DFT results

Formula  Space group  System  Theory  Remark  Result
rutile TiO2  P42/mnm  Cu on Ti's site, charge -1, spin 1, about D2h symmetry, nucleus: Ti with 6 O at 1.90 to 1.99 Å, 2.92 Å from the atom with the most spin, mean of 2 alike  r²SCAN on HSE06 geometries  hardly checked against measurements for such a metal; in a test radical the isotropic part was over 25% off the all-electron value  ⁴⁷Ti Fermi contact term a_iso 1.14 MHz; ⁴⁷Ti anisotropic hyperfine coupling b (A∥ = a + 2b) 0.19 MHz
tetragonal SrTiO3  I4/mcm  Al on Ti's site, charge 0, spin 1/2, about C1 symmetry, nucleus: Ti with 6 O at 1.82 to 2.16 Å, 2.16 Å from the atom with the most spin  DD-PBE0 on HSE06 geometries  this charge is never the stable one; some of the distortion may be the host's own  ⁴⁷Ti Fermi contact term a_iso 2.18 MHz; ⁴⁷Ti anisotropic hyperfine coupling b (A∥ = a + 2b) -0.15 MHz; spin density integrated over the atom's Voronoi cell -0.019 electrons